{"compound": "hexagonal ScNbB4", "space_group": "No. 191", "method": "WC", "remark": "without LO-TO splitting", "highest optical phonon frequency at Γ [1/cm]": 847}
{"compound": "monoclinic Ge6SSe2Te3", "space_group": "No. 12", "method": "rev-vdW-DF2", "remark": "doubtful: it includes the strain energy of another functional's geometry", "formation energy from the elements [eV atom⁻¹]": -0.19}
{"compound": "GeBiSbSe4", "system": "free-standing 2D crystal", "method": "DFT (PBEsol)", "ionization potential [eV]": 5.43}
{"compound": "monoclinic NaCaMnF6", "space_group": "No. 15", "method": "PBE+U", "V/N [Å³/atom]": 14.2}
{"compound": "AlN", "system": "+1% axial strain in the [0001] direction", "method": "GW (G₀W₀@PBEsol)", "computed minimum direct band gap [eV]": 5.755, "expt.": "unstrained AlN (wurtzite, P63mc): band gap 6.2 eV (300 K, direct)"}
{"compound": "orthorhombic Ba2Sr2MoRuO8", "space_group": "No. 38", "system": "under biaxial strain of +2% in the (001) plane", "method": "DFT (PBE)", "ΔE vs. the undeformed cell [meV atom⁻¹]": 9.695, "avg. in-plane stress (+ = tension) [GPa]": 4.975}
{"compound": "monoclinic CoNiGeSi", "space_group": "No. 4", "system": "under biaxial strain of +0.8% in the (001) plane", "method": "DFT (PBE)", "electronic DOS in a window of about ±0.2 eV centered on the Fermi energy [states/eV per atom]": 0.488, "ΔE vs. the undeformed cell [meV atom⁻¹]": 1.099, "avg. in-plane stress (+ = tension) [GPa]": 1.747}
{"compound": "InTe", "system": "free-standing 2D crystal", "method": "DFT (PBE)", "ionization potential [eV]": 5.41}
{"compound": "monoclinic ordered Sn0.5Si0.5O2", "space_group": "No. 5", "method": "DFT (r2SCAN)", "remark": "doubtful", "hole eff. mass (directional harmonic avg.) [m_0]": 8.001}
{"compound": "cubic MnAl3", "space_group": "No. 221", "method": "PET-OMat-S (machine-learned potential)", "formation energy from the elements [eV atom⁻¹]": -0.18, "expt.": "MnAl3 (phase not stated): formation enthalpy -15.3 kcal/mol (298 K)"}
{"compound": "tetragonal ordered Ge0.1Si0.9", "space_group": "No. 82", "method": "GFN1-xTB (tight binding)", "computed minimum direct band gap [eV]": 0.887}
{"compound": "monoclinic Ga4Al3As7", "space_group": "No. 8", "method": "GFN1-xTB (tight binding)", "V/N [Å³/atom]": 23.0}
{"compound": "orthorhombic BeVMn", "space_group": "No. 40", "system": "under biaxial strain of +1.5% in the (001) plane", "method": "DFT (PBEsol)", "electronic DOS in a window of about ±0.4 eV centered on the Fermi energy [states/eV per atom]": 0.864, "avg. in-plane stress (+ = tension) [GPa]": 5.944}
{"compound": "hexagonal WS2", "space_group": "No. 194", "system": "under biaxial strain of +2% in the (0001) plane, other dimensions fixed", "method": "PBE+D3(BJ)", "computed minimum direct band gap [eV]": 1.583, "expt.": "unstrained WS2 (P63/mmc): smallest direct gap 2.0 eV (300 K, A exciton transition energy, exciton binding not added)"}
{"compound": "monoclinic ordered HfSSe0.5Te0.5", "space_group": "No. 8", "method": "rev-vdW-DF2", "electronic DOS in a window of about ±0.4 eV centered on the Fermi energy [states/eV per atom]": 0.185}
{"compound": "W2S3Te", "space_group": "Imm2", "method": "PBE+D3(BJ)", "formation energy from the elements [eV atom⁻¹]": -0.70}
{"compound": "vacancy-ordered double perovskite Rb2TeCl6", "system": "under biaxial strain of -1.2% in the (001) plane", "method": "PBE0@PBE", "computed minimum direct band gap [eV]": 4.329}
{"compound": "rhombohedral ordered Ga0.5Al0.5P0.5Sb0.5", "space_group": "No. 160", "system": "under biaxial strain of +2% in the (0001) plane", "method": "MACE-MPA-0 (machine-learned potential)", "remark": "without LO-TO splitting", "highest optical phonon frequency at Γ [1/cm]": 342}
{"compound": "tetragonal In5N2P2As", "space_group": "No. 119", "method": "DFT (PBEsol)", "computed VBM–CBM gap [eV]": 0.00}
{"compound": "CaMnSe2", "space_group": "I41/amd", "method": "DFT (r2SCAN)", "magnetization M [μB per atom]": 0.00}
{"compound": "trigonal ordered Si0.5Ge0.5", "space_group": "No. 156", "system": "P = 2 GPa", "method": "PET-OMat-S (machine-learned potential)", "V/N [Å³/atom]": 21.4}
{"compound": "monoclinic Sc5InAlN7", "space_group": "No. 8", "method": "revTPSS", "remark": "doubtful: it includes the strain energy of another functional's geometry", "formation energy from the elements [eV atom⁻¹]": -1.52}
{"compound": "trigonal AlSc2Ga3N6", "space_group": "No. 156", "method": "DFT (PBEsol)", "hole eff. mass (directional harmonic avg.) [m_0]": 0.686}
{"compound": "hexagonal ordered Sr0.5Ca0.5O", "space_group": "No. 187", "system": "+1% axial strain in the [1-100] direction", "method": "PBE+D3", "hole eff. mass (directional harmonic avg.) [m_0]": 0.796, "ΔE vs. the undeformed cell [meV atom⁻¹]": 0.670, "σ_uniaxial (tensile > 0) [GPa]": 1.362}
{"compound": "monoclinic FePtNi2", "space_group": "No. 12", "method": "MACE-MPA-0 (machine-learned potential)", "lowest zone-center optical phonon frequency (negative if imaginary) [1/cm]": 108.3}
{"compound": "MoW3Se8", "system": "sheet", "method": "HSEsol", "ionization potential [eV]": 5.61}
{"compound": "Cd2ZnTe3", "space_group": "Imm2", "system": "+1.5% uniaxial strain along [001]", "method": "DFT (PBE)", "remark": "without LO-TO splitting", "highest optical phonon frequency at Γ [1/cm]": 193}
{"compound": "monoclinic Cs2SiS4", "space_group": "No. 12", "method": "PET-MAD-S 1.6 (machine-learned potential)", "shear modulus (VRH average) [GPa]": 8.21, "aggregate Young's modulus Y (VRH) [GPa]": 20.88, "ν (Hill average)": 0.271, "longitudinal wave velocity of the polycrystalline aggregate [km/s]": 2.898, "aggregate shear-wave velocity V_S [km/s]": 1.624, "Debye temperature (elastic) [K]": 169.2}
{"compound": "monoclinic ordered TiGe0.5Si0.5O4", "space_group": "No. 12", "method": "DFT (PBEsol)", "electron effective mass [m_0]": 0.66}
{"compound": "orthorhombic ordered Hf0.75Zr0.25O2", "space_group": "No. 38", "system": "under biaxial strain of +1.6% in the (001) plane", "method": "DFT (PBE)", "computed minimum direct band gap [eV]": 4.193}
{"compound": "TiMoSe2Te2", "space_group": "P-6m2", "method": "PBE+rVV10L", "formation energy from the elements [eV atom⁻¹]": -0.57}
{"compound": "trigonal NaFeGaF6", "space_group": "No. 150", "method": "DFT (r2SCAN)", "largest local spin magnetic moment μ_spin [μ_B]": 3.720}